Ba8Sr6Ir (space group R-3), (0001) surface, 14.1 Å film
functional: r²SCAN
mean nearest-neighbour distance: 3.708 Å
film thickness (nucleus to nucleus): 10.73 Å
minimum interatomic distance: 2.992 Å

Nb4CoAs (space group P4/mcc), (101) surface, 3.9 Å film
functional: r²SCAN
mean nearest-neighbour distance: 2.485 Å
film thickness (nucleus to nucleus): 3.004 Å
minimum interatomic distance: 2.298 Å

V4Cr2Mn3 (10-10) surface (space group P-3m1, #164), d_slab = 13.9 Å
functional: r²SCAN
mean nearest-neighbour distance: 2.366 Å
film thickness (nucleus to nucleus): 12.53 Å
minimum interatomic distance: 2.163 Å

CoNiTe4 (010) surface (space group C2/m, #12), d_slab = 5.7 Å
functional: GGA-PBEsol
mean nearest-neighbour distance: 2.463 Å
film thickness (nucleus to nucleus): 3.999 Å
minimum interatomic distance: 2.414 Å